Crystal, Space group, Theory, Rashba contribution to the spin texture at the conduction band edge (HSE06) [%], HSE06 VBM valley splitting [meV], E_g^dir − E_g (HSE06+SOC) [eV]
Lu3RhO6, R-3, HSE06 with spin-orbit coupling, 0.00, 0.000, 0.00